Simulation summary

When the first intermediate in the aqueous cleavage of the Si-Si bond of Si(OH)3-SiH2PH2 (a cluster model of phosphorus-doped silicon) by HF (3 further explicit waters, etchant at 1 mol/L, associative path; at this point: adduct) is calculated with B3LYP-D4/C-PCM, the d(Si–Si) for the bond to the leaving group is 2.351 Å, the length of the new Si-F bond is 1.760 Å and the ∠(new ligand–central atom–leaving group) is 88 °.

When the second transition state in the aqueous cleavage of the Si-Si bond of SiF3-SiH(SiH3)2 (a cluster model of silicon) by F⁻ (3 further explicit waters, etchant at 1 mol/L, associative path; at this point: Si-O forms) is calculated with B3LYP-D4/C-PCM, the d(Si–Si) for the bond to the leaving group is 2.360 Å, the imaginary-mode frequency νi (magnitude) is 68 cm⁻¹, the Si-O distance (forming bond) is 2.654 Å and the angle between the forming bond and the leaving-group bond is 80 °.

We ran B3LYP-D4/C-PCM on the third transition state in the aqueous cleavage of the Si-Si bond of SiF3-SiF3 (a cluster model of silicon) by OH⁻ (3 further explicit waters, etchant at 1 mol/L, associative path; at this point: Si-O forms) (remark: the vibrations don't confirm a saddle) and found that its d(Si–Si) for the bond to the leaving group is 5.115 Å, its imaginary-mode frequency νi (magnitude) is 28 cm⁻¹, its Si-O distance (forming bond) is 2.830 Å and its angle between the forming bond and the leaving-group bond is 54 °.

We ran B3LYP-D4/C-PCM on the intermediate in the aqueous cleavage of the Si-Si bond of SiH2F-SiH3 (a cluster model of silicon) by HF with H3O⁺ (3 further explicit waters, etchant at 1 mol/L, its parts already together, associative path; at this point: adduct) and found that its d(Si–Si) for the bond to the leaving group is 2.350 Å.

We ran B3LYP-D4/C-PCM on the first transition state in the aqueous cleavage of the Si-Si bond of SiH(SiH3)2-SiH3 (a cluster model of silicon) by HF (4 further explicit waters, etchant at 1 mol/L, associative path; at this point: Si-F forms and 2 H transfers) and found that its d(Si–Si) for the bond to the leaving group is 2.442 Å, its imaginary-mode frequency νi (magnitude) is 39 cm⁻¹, its Si-F distance (forming bond) is 2.004 Å and its angle between the forming bond and the leaving-group bond is 176 °.

When the second intermediate in the aqueous oxidation of the Si-Si bond of Si(AsH2)(SiH3)(OH)-SiH3 (a cluster model of silicon with arsenic) by H2O2 (3 further explicit waters, etchant at 1 mol/L, multistep oxidation; at this point: adduct) is calculated with B3LYP-D4/C-PCM, the d(Si–Si) for the bond to the leaving group is 2.355 Å.

We ran B3LYP-D4/C-PCM on the first transition state in the aqueous cleavage of the Si-Si bond of Si(OH)3-SiH2PH2 (a cluster model of phosphorus-doped silicon) by HF2⁻ (3 further explicit waters, etchant at 1 mol/L, associative path; at this point: Si-F forms and H transfer) and found that its d(Si–Si) for the bond to the leaving group is 2.328 Å, its imaginary-mode frequency νi (magnitude) is 138 cm⁻¹, its Si-F distance (forming bond) is 2.271 Å and its angle between the forming bond and the leaving-group bond is 75 °.

We ran B3LYP-D4/C-PCM on the first transition state in the aqueous oxidation of the Si-Si bond of SiH(OH)-Si on an edge of a ten-atom cage cut from silicon and capped with H, as on a (100) face (a cluster model of silicon) by H2O2 with F⁻ (3 further explicit waters, etchant at 1 mol/L, its parts already together, multistep oxidation; at this point: Si-O forms and 2 H transfers) and found that its d(Si–Si) for the bond to the leaving group is 2.359 Å, its imaginary-mode frequency νi (magnitude) is 474 cm⁻¹, its Si-O distance (forming bond) is 2.087 Å and its angle between the forming bond and the leaving-group bond is 86 °.

We ran B3LYP-D4/C-PCM on the second transition state in the aqueous oxidation of the Si-Si bond of SiH2(NH2)-SiH3 (a cluster model of silicon-rich nitride) by H2O2 (3 further explicit waters, etchant at 1 mol/L, multistep oxidation; at this point: Si-O forms and Si-O breaks) and found that its d(Si–Si) for the bond to the leaving group is 2.338 Å, its imaginary-mode frequency νi (magnitude) is 58 cm⁻¹, its Si-O distance (forming bond) is 2.990 Å and its angle between the forming bond and the leaving-group bond is 47 °.

We ran B3LYP-D4/C-PCM on the second transition state in the aqueous oxidation of the Si-Si bond of SiF3-SiH2BH3⁻ (a cluster model of boron-doped silicon) by HO2⁻ (3 further explicit waters, etchant at 1 mol/L, multistep oxidation; at this point: Si-O forms, Si-Si breaks, O-O breaks and H transfer) (remark: continuum solvation is poor at so high a charge) and found that its d(Si–Si) for the bond to the leaving group is 2.445 Å and its imaginary-mode frequency νi (magnitude) is 471 cm⁻¹.

When the second transition state in the aqueous oxidation of the Si-Si bond of SiH(OH)-Si on an edge of a ten-atom cage cut from silicon and capped with H, as on a (100) face (a cluster model of silicon) by peracetic acid with HF (3 further explicit waters, etchant at 1 mol/L, its parts already together, multistep oxidation; at this point: Si-O forms, Si-Si breaks and O-O breaks) is calculated with B3LYP-D4/C-PCM, the d(Si–Si) for the bond to the leaving group is 2.441 Å and the imaginary-mode frequency νi (magnitude) is 355 cm⁻¹.

When the second transition state in the aqueous oxidation of the Si-Si bond of Si(OH)3-SiF3 (a cluster model of silicon) by peracetic acid (3 further explicit waters, etchant at 1 mol/L, multistep oxidation; at this point: Si-O forms, Si-Si breaks, O-O breaks and H transfer) is calculated with B3LYP-D4/C-PCM, the d(Si–Si) for the bond to the leaving group is 2.436 Å, the imaginary-mode frequency νi (magnitude) is 428 cm⁻¹, the Si-O distance (forming bond) is 2.493 Å and the angle between the forming bond and the leaving-group bond is 41 °.

We ran B3LYP-D4/C-PCM on the second transition state in the aqueous cleavage of the Si-Si bond of SiF3-SiF3 (a cluster model of silicon) by OH⁻ (3 further explicit waters, etchant at 1 mol/L, associative path; at this point: Si-Si breaks) and found that its d(Si–Si) for the bond to the leaving group is 3.319 Å and its imaginary-mode frequency νi (magnitude) is 39 cm⁻¹.

We ran B3LYP-D4/C-PCM on the first transition state of HF2⁻-induced aqueous scission of the Si-Si bond in Si(SiH3)(OH)2-SiH3, a silicon cluster model (1 further explicit water, etchant at 1 mol/L, associative path; at this point: Si-F forms) (remark: the vibrations don't confirm a saddle) and found that its d(Si–Si) for the bond to the leaving group is 2.340 Å, its imaginary-mode frequency νi (magnitude) is 30 cm⁻¹, its Si-F distance (forming bond) is 2.309 Å and its angle between the forming bond and the leaving-group bond is 75 °.

We ran B3LYP-D4/C-PCM on the first transition state in the aqueous oxidation of the Si-Si bond of SiF3-SiH2SiH3 (a cluster model of silicon) by H2O2 (3 further explicit waters, etchant at 1 mol/L, multistep oxidation; at this point: Si-O forms) and found that its d(Si–Si) for the bond to the leaving group is 2.336 Å, its imaginary-mode frequency νi (magnitude) is 113 cm⁻¹, its Si-O distance (forming bond) is 2.256 Å and its angle between the forming bond and the leaving-group bond is 83 °.